{"compound": "In3AsSb2", "space_group": "C2/m, #12", "method": "DFT-PBEsol", "density of states within about 0.4 eV of the Fermi energy [states/eV per atom]": 0.375}
{"compound": "Mg2Cd2ZnS5", "space_group": "Imm2, #44", "method": "DFT-PBEsol", "isotropic aggregate VS [km/s]": 2.333, "ΘD (elastic) [K]": 276.2}
{"compound": "CrTiSiN", "space_group": "R3m, #160", "method": "HISS", "density of states within about 0.2 eV of the Fermi energy [states/eV per atom]": 0.372, "spin polarisation near the Fermi level [%]": -28.18, "maximum spin magnetic moment on a single atom [μ_B]": 2.312}
{"compound": "Ti3MoAl2", "space_group": "P-3m1", "system": "neutral Al vacancy, 54-atom cell, from the pure elements", "method": "r2SCAN+SOC", "defect formation energy [eV]": 2.91}
{"compound": "W4B3", "space_group": "C2/m, #12", "system": "(110) facet, film 11.8 angstroms in thickness", "method": "DFT-PBEsol", "surface energy [J/m²]": 3.93}
{"compound": "HfSn2S2Se4", "space_group": "P3m1, #156", "system": "point defect P_S (next to 3 Hf), 1 out of 8", "method": "PET-OMat-S+D3(BJ) (machine-learned potential)", "ΔE_sub [eV]": 2.44}
{"compound": "tantalum diboride (TaB2)", "space_group": "I4_1/amd, #141", "system": "(100) facet, film 9.5 angstroms in thickness", "method": "r2SCAN+D3(BJ)+SOC", "remark": "doubtful: it includes the strain energy of another functional's geometry", "surface energy [J/m²]": 2.98}
{"compound": "KLi6BiO6", "space_group": "R-3m", "system": "neutral O vacancy, 28-atom cell, from the pure elements", "method": "DFT (LDA)", "remark": "doubtful: it includes the strain energy of another functional's geometry", "defect formation energy [eV]": 3.76}